| crystal | space group | system | theory | remark | result | measured |
|---|---|---|---|---|---|---|
| Ta2MoGa | P4/mmm | - | PET-MAD-S 1.6 (machine-learned potential) | - | lowest optical phonon at the zone centre (negative if imaginary) 86.86 cm⁻¹ | - |
| GaAl7N8 | Fmm2 | neutral Al vacancy (site 2 of 4), 48-atom cell | HSE | - | computed widest gap near the Fermi level 3.449 eV; net spin moment of the cell 1 μB; largest spin moment on one atom 0.428 μB | - |
| MgY2Ag | Fm-3m | neutral Ag vacancy (VAg), 32-atom cell, chemical potentials of the pure elements | HSE | doubtful: it includes the strain energy of another functional's geometry | defect formation energy 2.03 eV | - |
| Ta5W4Ru | P4/mmm | (110) surface, 4.5 Å film | GGA-PBEsol | - | work function 4.68 eV | - |
| Mg2CdZn2Te5 | I-4m2 | Ag dopant on a Mg site (AgMg), on 1 of 10 sublattice sites | TASK | - | computed widest gap near the Fermi level 2.595 eV; computed gap between filled and empty levels 0.000 eV | - |
| TiS2 | P63mc | - | optPBE-vdW | doubtful: the gap is so narrow that the bands may be crossed or inverted | computed band gap 0.06 eV | TiS2 (C6 (CdI2 type), P-3m1): optical gap = 0.7 eV (298 K, near-stoichiometric, slightly Ti-rich) |
| Ir2Pt | P-3m1 | Pd dopant on a Pt site (PdPt), on 1 of 9 sublattice sites | PBEsol+DMFT | - | largest lasting moment of a d shell in the paramagnet 0.061 μB; largest instantaneous moment of a d shell 0.806 μB | - |
| IrIn3 | P42/mnm | Ge dopant on an In site (GeIn) (8-fold site), on 1 of 24 sublattice sites | vdW-DF-C09 | doubtful: it includes the strain energy of another functional's geometry | substitution energy 0.64 eV | - |
| Ba2MgAu (11-20) surface | R3m | 4.7 Å slab | HSE | - | work function 2.50 eV | - |
| ordered SnS1.5Te0.5 | C2/m | atomically thin sheet, 2 monolayers | HSE03 | - | computed smallest direct gap 1.162 eV | - |
| Mn2Co3Pt4Ni3 | P2/m | Ir dopant on a Pt site (IrPt) (site 3 of 3), on 1 of 16 sublattice sites | GGA-PBEsol | - | lattice constant a 5.251 Å; lattice constant b 2.658 Å; lattice constant c 10.96 Å; mean distance from the doped site to its 12 nearest neighbours 2.588 Å; change in volume per atom -0.398 % | - |
| Sr2InSbO6 | C2/m | neutral O vacancy (VO) (4-fold site), 30-atom cell, chemical potentials of the pure elements | GGA-PBEsol | - | defect formation energy 3.61 eV | - |
| KBa3Nb4O12 | P4/mmm | neutral Nb interstitial, 40-atom cell | GGA-PBEsol | - | density of states within about 0.4 eV of the Fermi level 0.283 states/eV per atom | - |
| SnSe5 | C2/m | atomically thin sheet, 4 monolayers | HSE06+D3 | - | mean distance to the nearest neighbour 2.645 Å; height between the outermost atoms 21.90 Å; mean spacing of the layers 6.257 Å | - |
| Ca4Al6O13 | I-43m | In dopant on a Ca site (InCa), on 1 of 8 sublattice sites | r²SCAN | - | lattice constant a 8.807 Å; mean distance from the doped site to its 4 nearest neighbours 2.304 Å; change in volume per atom -0.062 % | - |
| D019 Ti3Sn | - | Ga dopant on a Sn site (GaSn), on 1 of 6 sublattice sites | MACE-MPA-0 (machine-learned potential) | - | substitution energy 0.03 eV | - |